Computed values

- hydrogenated amorphous silicon carbonitride (SiCN:H) with 21% H (modelled as Si46N32C26H28), reaction Si-H + H2O → Si-OH + H2 of one molecule with one Si-H bond, at the bond with the lowest transition state found: PBE0-D3(BJ) on r²SCAN+rVV10 geometries (remark: barely checked against measurements; the glass is a bond-switching model; this glass's gap and easiest reactions may be those of defects; probably about 0.2 eV too low, to judge by coupled cluster on molecules) E_act with respect to the molecule's most favorable state next to the bond 1.53 eV
- Si(100)(2×1)-H, one H atop each dimer atom, etch step (*Si)2SiF2 + HF(g) → (*Si)SiF3 + *SiH (HF breaking the Si-Si back bond; once the site has reacted with 1 HF), 1.18 nm² cell: HSE06-D3(BJ)//r²SCAN+rVV10 (remark: r2SCAN+rVV10 missed its lab check on barriers) activation energy Ea, referenced to the adsorbed state 1.65 eV, transition-state energy vs. reactants at infinite separation 1.40 eV, Eb,rev 2.46 eV
- hydroxylated m-ZrO2(-111) (4.5 bridging OH nm⁻²), reaction O-H* + O-Hf(C5H5)(NMe2)2* → (O)2Hf(C5H5)(NMe2)* + HNMe2 (later ligand exchange; following O-H* + HfCp(NMe2)3 → O-Hf(C5H5)(NMe2)2* + HNMe2; the grafted Hf is bonded to two O of the surface), 1.33 nm² cell: rev-vdW-DF2//r²SCAN+rVV10 (remark: r2SCAN+rVV10 missed its lab check on barriers) activation energy 0.38 eV, Ea,rev (from adsorbed products) 0.45 eV, overall kinetic barrier for reaction and desorption (largest cumulative climb between any state and a later one) 0.38 eV
- Cl-passivated Ge(001)-(2×1), reaction SiCl2(g) + Cl* → SiCl3* (insertion in a surface bond) at a surface Ge atom, 2.56 nm² cell: ωB97M-V//r²SCAN+rVV10 with a CCSD(T) cluster correction (remark: not checked against measurements) Ea (relative to the adsorbed state) 0.27 eV, saddle-point energy relative to the separated reactants -0.01 eV, energy barrier of the reverse step 2.21 eV, maximum uphill energy along the reaction pathway, from any state to any later one 0.27 eV